Compound, Case, Theory, Remark, Result
OH-covered amorphous SiO₂ (4.1 nm⁻²), "etch step (*O)3SiF + HF(g) → (*O)2SiF2 + *OH (HF breaking the Si-O back bond, with a neighbouring group of the surface as the proton's relay), site with one Si atom initially bonded to one F (1.59 Å) and three O (1.60, 1.63, 1.63 Å), 1.45 nm² surface cell", r²SCAN+rVV10, "not checked against measurements; one patch of a glass that a learned potential made; one site of one small amorphous model; the reference surface relaxed to a lower form; the surface is metastable, as it has a lower form", "E_ads of the reactant prior to reaction (more negative = stronger binding) -0.69 eV; ΔE_rxn (separated reactants → product) -1.50 eV; reaction energy from the separated reactants to the product, at the best site found -1.66 eV"
β-Si₃N₄(0001) with 6.0 surface NH₂ and 6.0 surface NH species per square nanometre, "reaction N-H* + SiMe3(NMe2) → N-SiMe3* + HNMe2 (first ligand exchange), 1.50 nm² surface cell", r²SCAN+rVV10, not checked against measurements, "adsorption energy before reaction, E(adsorbed) − E(separated) -0.52 eV; ΔE_rxn from the separated reactants to the separated products -0.38 eV; reaction energy from separated reactants to adsorbed products, before desorption -0.72 eV; product desorption energy 0.34 eV"
(2×1)-reconstructed Si(100) surface with one NH₂/H pair on every dimer and all NH₂ on the same side of the row, "etch step (*Si)2(*SiH)Si(NH2) + H2O(g) → (*Si)2(*SiH)Si(OH) + NH3(g) (H2O replacing NH2), 1.18 nm² surface cell", r²SCAN+rVV10, not checked against measurements, E_ads = E(surface + reactant) − E(surface) − E(reactant) -0.55 eV; ΔE (separated reactants → separated products) -0.44 eV; reaction energy from separated reactants to adsorbed products -0.64 eV; desorption energy of the gas-phase product 0.20 eV
"H-terminated Si(001)-(2×1) apart from the reaction site, with one Ge atom in the nearest equivalent top-layer site not bonded to the reaction site", "reaction SiH2Cl2(g) → SiH2Cl* + Cl* (dissociative adsorption) at the two atoms of one dimer (bare Si and bare Si), 2.36 nm² surface cell", HSE06-D3(BJ)//r²SCAN+rVV10, not checked against measurements, "adsorption energy before reaction, E(adsorbed) − E(separated) -0.54 eV; reaction energy ΔE, separated reactants → product -2.51 eV"